rev-vdW-DF2 predicts that H2 adsorbed on bare Mo(110) (coverage 0.89 per nm², intact) (remark: at best metastable, as a reacted form is lower in r2SCAN+rVV10) has a shortest bond from adsorbate H to surface Mo of 1.91 angstrom.
rev-vdW-DF2 predicts that H2 adsorbed on Si-terminated Mo3Si(110) has a shortest H–Mo bond length between adsorbate and surface of 1.91 angstrom and a length of the H–H bond in the adsorbed state of 0.84 angstrom.